First-principles data

Formula & Space group & Case & Functional & Remark & Surface energy referenced to the bulk and molecular H2 [J m-2] \\
\hline
zinc-blende SiGe & F-43m & (110) surface, 9.9 Å film, hydrogen-capped & WC & doubtful: it includes the strain energy of another functional's geometry & 0.251 \\
orthorhombic GeSi5(010) slab & No. 44 & 5.8 Å layer with hydrogen surface passivation & PBEsol & - & 0.177 \\
rhombohedral ordered Sn0.25Si0.25Ge0.5(11-20) slab & No. 160 & 4.2 Å layer with hydrogen surface passivation & PET-OMAD-S (machine-learned potential) & - & 0.253 \\
hexagonal diamond Si & P63/mmc & (11-20) surface, 9.6 Å film, hydrogen-capped & PW91 & doubtful: it includes the strain energy of another functional's geometry & 0.038 \\